DFT results

transition-state theory on r2SCAN+rVV10 gives (cyclopentadienyl)tris(dimethylamido)hafnium adsorbed on a full inhibitor layer of benzenethiol (bound by PhSH + OH* → C6H5S* + H2O; 4.2 per nm²), less one molecule per cell, on OH-terminated amorphous HfO$_{2}$ (6.7 OH nm⁻²) (supercell area of 1.19 nm²) (remark: not checked against measurements; one patch of a glass that a learned potential made; with estimated vibrations) an Arrhenius desorption activation energy of the intact molecule at 250 °C of 0.79 eV, a log10 of the desorption prefactor of the molecularly adsorbed species in s⁻¹ at 250 °C of 19.1, a log10 of the rate coefficient for molecular desorption in s⁻¹ at 150 °C of 9.7, a log10 of the rate coefficient for molecular desorption in s⁻¹ at 250 °C of 11.5 and a log10 of the rate coefficient for molecular desorption in s⁻¹ at 350 °C of 12.7.

transition-state theory on HSE06-D3(BJ)//r2SCAN+rVV10 gives WF6 adsorbed on OH-terminated amorphous SiO$_{2}$ (4.1 OH nm⁻²) (supercell area of 1.45 nm²) (remark: not checked against measurements; one patch of a glass that a learned potential made; the slab has a lower form) an Arrhenius desorption activation energy of the intact molecule at 250 °C of 0.52 eV, a log10 of the rate coefficient for molecular desorption in s⁻¹ at 150 °C of 9.4, a log10 of the rate coefficient for molecular desorption in s⁻¹ at 250 °C of 10.6, a log10 of the rate coefficient for molecular desorption in s⁻¹ at 350 °C of 11.4 and a log10 of the rate coefficient for molecular desorption in s⁻¹ at 450 °C of 12.0.

transition-state theory on r2SCAN+rVV10 gives tricarbonyl(cycloheptatriene)molybdenum adsorbed on a full inhibitor layer of butanal (bound by butanal → C4H8O*; 0.9 per nm²) on amorphous Si3N4 with 4.3 NH2 and 4.3 NH per nm² (1.16 nm² cell) (remark: not checked against measurements; one patch of a glass that a learned potential made; the slab has a lower form; with estimated vibrations) an Arrhenius desorption activation energy of the intact molecule at 250 °C of 0.81 eV, a log10 of the desorption prefactor of the molecularly adsorbed species in s⁻¹ at 250 °C of 17.9, a log10 of the rate coefficient for molecular desorption in s⁻¹ at 150 °C of 8.3, a log10 of the rate coefficient for molecular desorption in s⁻¹ at 250 °C of 10.1 and a log10 of the rate coefficient for molecular desorption in s⁻¹ at 350 °C of 11.4.

transition-state theory on optB88-vdW//r2SCAN+rVV10 predicts that tetrakis(dimethylamido)hafnium adsorbed on a full inhibitor layer of benzotriazole (bound by benzotriazole → C6H5N3*; 1.9 per nm²), less one molecule per cell, on bare Ru(0001) (1.57 nm² cell) (remark: not checked against measurements; with estimated vibrations) has an Arrhenius desorption activation energy of the intact molecule at 250 °C of 2.17 eV, a log10 of the rate coefficient for molecular desorption in s⁻¹ at 150 °C of -2.3, a log10 of the rate coefficient for molecular desorption in s⁻¹ at 250 °C of 2.7 and a log10 of the rate coefficient for molecular desorption in s⁻¹ at 350 °C of 6.0.

transition-state theory on r2SCAN+rVV10 predicts that bis(ethylcyclopentadienyl)ruthenium adsorbed on a full inhibitor layer of ethanol (bound by EtOH + OH* → C2H5O* + H2O; 5.4 per nm²) on amorphous Al2O3 with 7.2 OH per nm² (1.11 nm² cell) (remark: not checked against measurements; one patch of a glass that a learned potential made; the slab has a lower form; with estimated vibrations) has an Arrhenius desorption activation energy of the intact molecule at 250 °C of 0.65 eV, a log10 of the desorption prefactor of the molecularly adsorbed species in s⁻¹ at 250 °C of 18.2, a log10 of the rate coefficient for molecular desorption in s⁻¹ at 150 °C of 10.5, a log10 of the rate coefficient for molecular desorption in s⁻¹ at 250 °C of 12.0 and a log10 of the rate coefficient for molecular desorption in s⁻¹ at 350 °C of 13.0.

transition-state theory on rev-vdW-DF2//r2SCAN+rVV10 gives (diisopropylamino)silane adsorbed on a full inhibitor layer of butanethiol (bound by BuSH → C4H9* + S* + ½ H2; 2.7 per nm²), less one molecule per cell, on bare tungsten(110) (supercell area of 1.48 nm²) (remark: not checked against measurements; with estimated vibrations) an Arrhenius desorption activation energy of the intact molecule at 250 °C of 2.78 eV, a log10 of the rate coefficient for molecular desorption in s⁻¹ at 150 °C of -14.3, a log10 of the rate coefficient for molecular desorption in s⁻¹ at 250 °C of -8.0 and a log10 of the rate coefficient for molecular desorption in s⁻¹ at 350 °C of -3.7.